Simulation summary

Within DD-PBE0 on HSE06 geometries, the (Cl<sub>C</sub>–As<sub>Si</sub>) defect complex in 4H-SiC (4H polytype, charge -1, spin 1/2, on the hexagonal site of C and the hexagonal site of Si, about C1 symmetry, nucleus: Si with 4 C at 1.88 to 1.89 Å, 2.66 Å from the atom with the most spin) (remark: the isotropic part lacks core polarization) is found to have an isotropic hyperfine constant a(²⁹Si) of -16.4 MHz and a ²⁹Si dipolar hyperfine coupling T (A∥ = a<sub>iso</sub> + 2T) of -1.88 MHz.